Simulation summary

Compound, Space group, Case, Theory, Remark, Result, experiment
Al2Cu, I4/mcm, "V_Cu–N complex, N next to 4 Al", DFT-r2SCAN, -, "N LVM energy (lowest of 3 modes, fixed host) 64 meV; N LVM energy (middle of 3 modes, fixed host) 67 meV; vibrational quantum hν of N in a rigid host (stiffest of three modes) 77 meV", -
gaseous CuO⁻, -, "singlet, anion of: copper monoxide", ωB97X-D3(BJ), -, Hirshfeld atomic charge of Cu -0.22 e; Hirshfeld atomic charge of O -0.78 e, -
methyl-functionalized amorphous SiO2 (model of SiOCH) with 2.8 Si-CH3/nm² and 1.4 OH/nm², -, "reaction pyrrole → NC4H4* + H* (by N-H scission, opening one of the surface's Si-O bonds), 1.45 nm² cell", r2SCAN+rVV10, not checked against measurements; one patch of a glass that a learned potential made; the slab may have a lower form, "ΔE, separated reactants → adsorbed products 1.09 eV", -
amorphous InGaZnO4 of low density (5.24 g/cm³), -, "O atom (neighbours Ga at 1.84 Å (which has 4 O), Zn at 1.85 Å (3 O), Zn at 1.90 Å (3 O); 2.82 Å from the defect) at an O vacancy (charge 0; the missing O was bonded to 1 In and 3 Zn; nearest metals Zn at 1.8 Å, In at 1.9 Å, Zn at 2.3 Å and Zn at 2.7 Å)", HSE06 on r2SCAN geometries, such values missed their lab check; a learned potential made the glass, C_Q(¹⁷O) 5.64 MHz; EFG asymmetry parameter η 0.27, -
"SiCl4 on a 2×2 InP(100) surface terminated in P dimers, one H per dimer", -, "coverage 0.72 per nm², intact", r2SCAN+rVV10, "not checked against measurements; at best metastable, as a reacted form is lower in r2SCAN+rVV10", "adsorption energy, defined as E(adsorbate/surface) − E(surface) − E(free adsorbate) -0.48 eV", -
α-Ga2O3, R-3c, "B on Ga's site, with the pure elements as reservoirs", rev-vdW-DF2 with HSE06 band edges, not checked against measurements, formation energy (E_F = E_g/2) 0.08 eV; most stable charge state with the Fermi level at midgap 0.00 e, -
β-Si3N4, P63/m, "Au at an interstitial site (Au(i)), net spin 1 μB at charge 0 and 0 μB at charge -1", DFT-r2SCAN, this method missed its lab check, acceptor ionization energy (0/-1) 2.71 eV; E_c − ε(0/-1) 2.28 eV, -
reaction Ti(N(CH3)2)* + H* → Ti* + HN(CH3)2* on Si/Ti-terminated C54-TiSi2(131) (axes a < b < c), -, -, r2SCAN+rVV10//rev-vdW-DF2, the same calculation in rev-vdW-DF2 missed its lab check, activation energy E_a (reference: reactants adsorbed separately) 1.29 eV, -
amorphous indium gallium zinc oxide with an atomic ratio of In:Ga:Zn = 1:1:2, -, "O atom (bonded to 1 In, 1 Ga and 1 Zn; 2.91 Å from the defect) at interstitial H (charge -1; as a hydroxyl; nearest metals Zn at 2.6 Å, Zn at 2.6 Å, Ga at 2.6 Å, Ga at 2.6 Å and In at 2.9 Å)", LAK on r2SCAN geometries, "such values missed their lab check; a learned potential made the glass; metals trap two of the electrons, and in HSE06 such forms are almost never as stable as charge +1; includes a lasting rearrangement of the glass", C_Q(¹⁷O) 4.23 MHz, -
"Si(100)-(2×1), with one NH2 and one H on each dimer, and every NH2 on the same side of the row", -, "reaction N-H* + SiMe3(NMe2) → N-SiMe3* + HNMe2 (first ligand exchange), 1.18 nm² cell", rev-vdW-DF2//r2SCAN+rVV10, not checked against measurements, "adsorption energy before reaction, E(adsorbed) − E(separated) -0.49 eV; E(separated products) − E(separated reactants) -0.31 eV; energy of reaction from isolated reactants to adsorbed products, before any product desorbs -0.70 eV; E_des of the gaseous product 0.39 eV", -
fluorite-type PtSn2, Fm-3m, -, DFT-PBEsol, -, a 6.455 angstrom, a = 6.425 Å (fluorite type)
CH3CH2CH3 adsorbed on W(110), -, -, detailed balance with unit sticking on rev-vdW-DF2, this method missed its lab check on binding energies, log10 of the desorption rate constant in s⁻¹ at 200 °C 11.5; log10 of the desorption rate constant in s⁻¹ at 300 °C 12.1; log10 of the desorption rate constant in s⁻¹ at 400 °C 12.4, -
amorphous HfO2 with 6.7 OH per 100 Å² of surface, -, "reaction O-H* + HfCp2Me2 → O-Hf(C5H5)Me2* + CpH (HfCp2Me2 = bis(cyclopentadienyl)dimethylhafnium) at a full inhibitor layer of acetic acid (bound by AcOH + OH* → C2H3O2* + H2O; 6.7 per nm²), less one molecule per cell,, 1.19 nm² cell, gas at 10 Pa", transition-state theory on ωB97M-V//r2SCAN+rVV10, "not checked against measurements; a surface atom is drawn up, over an unknown barrier; from a constrained structure, not a true saddle; one patch of a glass that a learned potential made; with estimated vibrations", "log10 k_fwd (k_fwd in s⁻¹, adsorbed reactant) at 250 °C -13.1", -
SiCl2Br⁻ + Br dissociation channel of electron attachment to an isolated SiCl2Br2 molecule, -, -, CCSD(T)//ωB97X-D3(BJ), not checked against measurements, reaction threshold energy from thermochemistry at 0 K 0.86 eV, -
"WCl5 adsorbed on clean Ge(100)-(2×2), primitive cell, buckled dimers", -, "coverage 0.78 per nm², intact", r2SCAN+rVV10, "this method missed its lab check; the gap nearly closes, so it's sensitive to the cell and method", "adsorption energy, defined as E(adsorbate/surface) − E(surface) − E(free adsorbate) -2.23 eV", -
"hydroxylated rutile SnO2(110), with 4.7 terminal OH and 4.7 bridging OH per nm²", -, "Hf atom (in Cl3Hf; bonded to 3 Cl, and to 2 O of the surface) of the adsorbed product of the step O-H* + HfCl4 → O-HfCl3* + HCl, coverage 0.78 per nm²", PBEsol ΔSCF on r2SCAN+rVV10 geometries, not checked against measurements; the product may have lower forms; less sure for a transition metal in a compound, ΔBE(Hf 4f7/2) vs. gas-phase HfCl4 (reference Hf bonded to 4 Cl) -2.36 eV, -
amorphous indium gallium zinc oxide with an atomic ratio of In:Ga:Zn = 3:1:2, -, "Ga atom (neighbours O at 1.89, 1.90, 1.91 and 1.96 Å; H at 1.68 Å; nearest metal Zn at 3.04 Å; 1.68 Å from the defect) at interstitial H (charge -1; as H on metal; nearest metals Ga at 1.7 Å, In at 1.9 Å, Zn at 2.2 Å, Ga at 3.0 Å and In at 3.4 Å)", LAK ΔSCF on r2SCAN geometries, "not checked against measurements; a learned potential made the glass; the structure isn't a minimum in HSE06; usually not the lowest form at this charge; without the cell's charged background, about 0.2 eV higher per unit of positive charge", Ga 2p core-level binding energy shift relative to the Ga average in the defect-free film 0.01 eV, -
amorphous indium gallium zinc oxide with an atomic ratio of In:Ga:Zn = 2:1:2, -, "defect-free, quenched sample 3", r2SCAN ΔSCF, such values missed their lab check; a learned potential made the glass, change in mean BE(O 1s) − mean BE(In 3d) vs. crystalline In2O3 0.08 eV; avg. O 1s − Ga 2p BE separation shift (sample minus β-Ga2O3 crystal) -0.27 eV; change in mean BE(O 1s) − mean BE(Zn 2p) vs. crystalline ZnO -0.33 eV, -
Mo(PF2)(PF3)2 adsorbed on Mo(110), -, -, rev-vdW-DF2, this method missed its lab check, "formation energy relative to Mo(s), HF(g), PH3(g) and H2(g) -7.02 eV", -
interstitial sulfur just below the ruthenium (0001) surface, -, "1.7 S atoms/nm², most stable site 2.15 to 4.3 Å deep", rev-vdW-DF2, "metastable, as a structure with a displaced host atom lies lower", largest host-lattice atomic displacement u_max 0.33 angstrom; E_strain(host) 3.23 eV, -
a free-standing (111) film of 5 cation layers cut from polar orthorhombic (Pca21) ZrO2, -, "polar axis c, at +1.5% biaxial strain, with 1 × (OH⁻ added on the positive face and H⁺ added on the negative face) per 47 Å² cell", one-shot HSE06 on r2SCAN+rVV10 orbitals and geometries, not checked against measurements; sensitive to the arrangement of H, "IE shift vs. bare film (from bulk E_v, avg. of both faces) -0.62 eV", -
"aqueous conversion of [VO(H3SiO4)(OH)(H2O)3]⁺ (distorted octahedral, singlet, ligand bound by 1 O, protonated at O ×3) to [VO(H3SiO4)(OH)(H2O)2]⁺ (square pyramidal, singlet, ligand bound by 1 O, protonated at O ×3)", -, "balanced by liquid water; ligand, in any protonation state: silicate", LC-ωPBE-D3(BJ)/SMD//B3LYP-D4 with no outer waters, not checked against measurements, change in standard Gibbs free energy at 25 °C 7.8 kJ/mol, -
SiH3(ads) → SiH2(ads) + H(ads) on CoSi(100) with mixed Co/Si termination, -, -, harmonic transition-state theory on r2SCAN+rVV10//rev-vdW-DF2, the same calculation in rev-vdW-DF2 missed its lab check on barriers; the slab's lower magnetic state isn't used, "log10 of the rate constant of the forward reaction in s⁻¹ at 200 °C 12.1; log10 of the rate constant of the forward reaction in s⁻¹ at 300 °C 12.3; log10 of the rate constant of the forward reaction in s⁻¹ at 400 °C 12.5; log10 of the site-normalized backward rate constant in s⁻¹ at unit coverages, 300 °C 11.9", -
AlMe2(OiPr) adsorbed on amorphous Al2O3 with 7.2 OH per nm², -, "coverage 0.90 per nm², intact", rev-vdW-DF2//r2SCAN+rVV10, "not checked against measurements; one small patch, and a learned potential made the glass; counts from the monomer, though the vapour can be largely dimers; the surface is metastable, as it has a lower form; a bond of the surface opens", "adsorption energy, defined as E(adsorbate/surface) − E(surface) − E(free adsorbate) -2.24 eV", -
the gas-phase dissociative electron attachment e⁻ + PdO(OH) → Pd(OH)⁻ + O, -, -, B2GP-PLYP-D3(BJ)//ωB97X-D3(BJ), not checked against measurements, reaction threshold energy from thermochemistry at 0 K 1.00 eV, -
"acetylacetone (enol) adsorbed on Si0.5Ge0.5(100)-(2×1), with one H on each dimer atom", -, "coverage 0.82 per nm², reacted: C5H9O2 (with H from the surface, on Si), 1 O-H bond opened and 1 O-H bond formed", RPBE-D3//r2SCAN+rVV10, not checked against measurements; one random arrangement of the alloy; other products may be lower, "energy of reactive adsorption from the gas phase, negative for exothermic adsorption -0.92 eV", -
Ni5Al3, Cmmm, "Al on Ni's site, the 4e Ni site, with the a axis shorter than b", PBEsol + dilute-defect thermodynamics, not checked against measurements, "E_f,eff (low T, stoichiometric composition) 1.32 eV", -
"MoI3/MoSi2(10-11) (hexagonal phase, Si termination)", -, -, RPBE//rev-vdW-DF2, "the same calculation in rev-vdW-DF2 missed its lab check; the surface itself rearranges; some starts fell apart, so it may be short-lived", "energy of adsorption (negative = exothermic) -2.59 eV; formation energy, ΔE_form, using solid Mo, HI gas and H2 gas as references -2.25 eV", -
gaseous Se(NH2)(NEtMe), -, name: amido(ethylmethylamido)selenium, PBE0-D3(BJ)//ωB97X-D3(BJ), not checked against measurements, vertical ionization potential 8.35 eV, -
SiClN(CH3)2* dissociation to SiN(CH3)2* + Cl* on Si-terminated PtSi(011) (cell axes ordered b < a < c), -, -, optB88-vdW//rev-vdW-DF2, not checked against measurements, reaction energy at infinite separation of the adsorbed species -0.21 eV, -
the gas-phase dissociative electron attachment e⁻ + Ga(EtCp)Me2 → Ga(EtCp)Me + CH3⁻, -, -, r2SCAN-D4//ωB97X-D3(BJ), not checked against measurements, reaction threshold energy from thermochemistry at 0 K 3.04 eV, -
a single Rh adatom on monolayer MoS2, -, -, transition-state theory on rev-vdW-DF2 with r2SCAN+rVV10's prefactor, the same calculation in r2SCAN+rVV10 missed its lab check on barriers, per-path rate constant for hopping in the lowest-barrier direction at 25 °C 0.27 s⁻¹; per-path rate constant for hopping in the lowest-barrier direction at 100 °C 130 s⁻¹; per-path rate constant for hopping in the lowest-barrier direction at 250 °C 140000 s⁻¹; per-path rate constant for hopping in the lowest-barrier direction at 400 °C 7e+06 s⁻¹, -